r²SCAN predicts that V₅W₅Si₆ [Cm, no. 8] has a n(V 3d) per atom summed over filled states of 4.0, an occupied V 3d band centre relative to E_F of -2.01 eV, a n(W 5d) per atom summed over filled states of 5.2, an occupied W 5d band centre relative to E_F of -3.28 eV, a n(Si 3p) per atom summed over filled states of 2.9 and an occupied Si 3p band centre relative to E_F of -4.38 eV. r2SCAN+U shifted to the HSE06 gap predicts that RbCeScCl6 [C2/c] has a n(0) of 1.81, an electronic part of the relative permittivity (ε_el) of 3.28, a n at 589 nm of 1.59, a long-wavelength birefringence of 0.465, a birefringence value (Δn) at λ = 589 nm of 0.244 and a photon energy at which the direct absorption coefficient reaches 1 μm⁻¹ of 1.46 eV. r²SCAN gives Gd4B4O11F2 [C2/c] a n(Gd 5d) per atom summed over filled states of 1.1, a centre of gravity of the occupied Gd 5d states with respect to the top of the valence band of -3.03 eV, a n(Gd 4f) per atom summed over filled states of 7.1, a centre of gravity of the occupied Gd 4f states with respect to the top of the valence band of -2.44 eV, a n(B 2p) per atom summed over filled states of 1.0 and a centre of gravity of the occupied B 2p states with respect to the top of the valence band of -4.83 eV. r²SCAN predicts that TaNi₄B₂ [Cmmm, no. 65] has a principal component of the electric field gradient at the tantalum site of -10.1 ×10²¹ V/m², an EFG asymmetry parameter η at the Ta site of 0.17, an absolute value of eQV_zz/h at the tantalum nucleus of 772 MHz, a highest nuclear quadrupole resonance frequency of tantalum of 165 MHz, a principal component of the electric field gradient at the boron site of -0.32 ×10²¹ V/m² and an EFG asymmetry parameter η at the B site of 0.07. r²SCAN gives Cs2SrAs2O7 [C2/c] a density-of-states mass of conduction electrons of 0.47 m_0, a conduction-band effective DOS at 300 K of 8.1e+18 cm^-3, an energy offset of the second conduction band from the first of 0.78 eV, a hole effective mass of 11 m_0, a DOS effective mass m*_DOS (holes) of 9.8 m_0 and a valence-band effective DOS at 300 K of 7.7e+20 cm^-3. r²SCAN gives FeGa2S4 [I-4] an E_hull of 9 meV/atom, a cohesive energy of 3.91 eV/atom and a crystal density of 3.62 g/cm^3. r²SCAN gives La₂CoNi [Amm2, no. 38] a principal component of the electric field gradient at the cobalt site of 1.80 ×10²¹ V/m², an EFG asymmetry parameter η at the Co site of 0.83, an absolute value of eQV_zz/h at the cobalt nucleus of 18.3 MHz, a highest nuclear quadrupole resonance frequency of cobalt of 3.63 MHz, a principal component of the electric field gradient at the nickel site of -3.26 ×10²¹ V/m² and an EFG asymmetry parameter η at the Ni site of 0.97. r2SCAN shifted to the HSE06 gap predicts that CePuO₄ [R3̄m, no. 166] has a refractive index for 589 nm light polarised normal to the c axis of 2.54 and an index of refraction along c at a wavelength of 589 nm of 2.58. r²SCAN predicts that Ni₂Cu₃ [R3̄m, no. 166] has an interband part of Im ε(ω) at a photon energy of 3 eV of 10 and an interband part of Im ε(ω) at a photon energy of 5 eV of 4.6. r2SCAN+rVV10 predicts that TlPdPaSe₃ [Cmcm, no. 63] has a principal component of the electric field gradient at the thallium site of -6.23 ×10²¹ V/m² and an EFG asymmetry parameter η at the Tl site of 0.37. r2SCAN+rVV10 gives NaPb₂BiSe₄ [P2/m, no. 10] an E_form of -0.73 eV/atom. r²SCAN gives Sr2Au3Al5 [Ibam] a shortest Au–Al bond length of 2.59 Å and a shortest Sr–Al bond length of 3.29 Å.